Calculations on a two-dimensional (2D) nanosheet of PdVTe4 [Cm, #8] (1L) with rVV10 yield a mean distance to the nearest neighbour of 2.689 Å, a height between the outermost atoms of 3.819 Å, a lattice constant a of 3.826 Å and a lattice constant b of 6.354 Å.
With HISS, we obtain for Co replacing Ni (site 1 of 2) in Ni4CaO8 [R-3m, #166] (1 of 8 replaced) a net spin moment of the cell of 3 μB and a largest spin moment on one atom of 1.744 μB.
Calculations on Al2CuCo [Cmme, #67] with WC yield a formation energy of -0.4 eV per atom.
With optB88-vdW, we obtain for CdPb3S4 [Imm2, #44] a formation energy of -0.7 eV per atom.
Calculations on Ni replacing Au in SnAu4Sr [F-43m, #216] (1 of 16 replaced) with r2SCAN meta-GGA yield a lattice constant a of 7.995 Å, a mean distance from the doped site to its 6 nearest neighbours of 2.606 Å and a change in volume per atom of -1.041 %.
With HSE06 hybrid DFT, we obtain for the (110) surface of ZrAu2Ga [Fm-3m] (4.6 Å film) a theoretical band gap of 0.0 eV.
Calculations on Sn6Cu4AuCo(100) [C2/m, #12] (slab thickness = 6.2 Å) with HSE12 yield a theoretical band gap of 0.0 eV.
With r2SCAN meta-GGA, we obtain for LaB2 [P6/mmm, #191] a volume of 14 Å³ per atom.
Calculations on SrN [C2/m, #12] with MACE-MPA-0 (machine-learned potential) yield a volume of 22 Å³ per atom.
With r2SCAN meta-GGA, we obtain for CrLiCs2Br6(10-10) [P-3m1, #164] (slab thickness = 6.4 Å) a surface energy of 0.1 J/m².
With DFT-LDA, we obtain for the (10-10) surface of MgCd2Se3 [P-3m1] (3.4 Å film) an electron affinity of 4.9 eV.
With r2SCAN meta-GGA, we obtain for a neutral Sr vacancy in SrZnOTe [P63mc] (32-atom cell, from the pure elements) a formation energy of 7.4 eV.